tetragonal BaNiGa3 in I4mm, (100) surface plane, 8.8 Å film; HSE06; theoretical bandgap: 0.00 eV
tetragonal Fr3Sb in I4/mmm; GGA-PBEsol; Voigt–Reuss–Hill shear modulus: 4.74 GPa; E_Hill: 12.53 GPa; ν_VRH: 0.321; speed of sound (longitudinal, polycrystalline): 1.643 km s⁻¹; S-wave velocity of the polycrystalline material: 0.843 km s⁻¹; Θ_D (elastic): 76.73 K
tetragonal Y2TaPt9 in P4/mmm, V_Pt× defect (site 2 of 4), 24-atom cell; r²SCAN; near-Fermi-level density of states (DOS, window half-width ≈ 0.4 eV): 0.362 states/eV per atom
rhombohedral Ru2CoNi2Al3 in R3m, Ru_Al× defect (site 2 of 3), 32-atom cell; GGA-PBEsol; near-Fermi-level density of states (DOS, window half-width ≈ 0.4 eV): 0.841 states/eV per atom; spin polarization P close to the Fermi level: -28.51 %; total spin magnetic moment of the cell: 11.12 μB; largest atomic spin magnetic moment: 1.736 μB
C15 NbCo2 in Fd-3m, Rh substituting for Nb, 1 in 8; HSE06 (remark: doubtful: the cells may be in different spin or electronic states, so their differences needn't come from the stated change); near-Fermi-level density of states (DOS, window half-width ≈ 0.4 eV): 0.448 states/eV per atom; total spin magnetic moment of the cell: 36.29 μB
tetragonal La2Ir3AgSb4 in P-4m2, In_Ir defect (4-fold site), 1 in 12; r²SCAN; unit-cell edge length a: 4.648 Å; c-axis lattice parameter: 10.63 Å; ⟨d_NN⟩ (dopant site, 4-fold coordination): 2.975 Å; change in average atomic volume: 1.828 %
monoclinic Ta4WC2N3 in Cm, V_Ta× defect (next to 4 C and 2 N), 30-atom cell; mBEEF; near-Fermi-level density of states (DOS, window half-width ≈ 0.4 eV): 0.324 states/eV per atom
tetragonal Ti5Te4 in I4/m, Cl_Te defect, 1 in 12; r2SCAN+rVV10; near-Fermi-level density of states (DOS, window half-width ≈ 0.4 eV): 0.797 states/eV per atom
orthorhombic TaW3Mo8 in Immm; r²SCAN; ΔH_f: -0.05 eV/atom
orthorhombic Fe2CoSn3 in Cmmm; r²SCAN; near-Fermi-level density of states (DOS, window half-width ≈ 0.4 eV): 0.623 states/eV per atom; spin polarization P close to the Fermi level: -33.75 %; largest atomic spin magnetic moment: 2.688 μB
6H-BaRuO3 in P63/mmc, Se_O defect (site 2 of 2), 1 in 18; r²SCAN; near-Fermi-level density of states (DOS, window half-width ≈ 0.4 eV): 0.689 states/eV per atom
orthorhombic HfSe5 in Cmcm, V_Se× defect (6-fold site), 36-atom cell, Hf-rich; rev-vdW-DF2; defect formation enthalpy ΔH_f: 0.68 eV
C11b Ti2Pd, Ga_Pd defect, 1 in 9; GGA-PBEsol; ΔE_sub: 0.54 eV
tetragonal Hf2Rh2Au in P4/mbm; r²SCAN; ΔH_f: -0.78 eV/atom
monoclinic Ta4Co3IrGe4 in Pm; PET-OMat-S (machine-learned potential); Voigt–Reuss–Hill shear modulus: 88.83 GPa; E_Hill: 234.1 GPa; ω_max(Γ) of the simulation cell: 304.3 cm⁻¹; mixing energy relative to TaCoGe and TaIrGe in the Pnma structure: 3.312 meV/atom; ν_VRH: 0.318; speed of sound (longitudinal, polycrystalline): 5.029 km s⁻¹
Y2PdGe in P21/m; HSE06; near-Fermi-level density of states (DOS, window half-width ≈ 0.2 eV): 0.157 states/eV per atom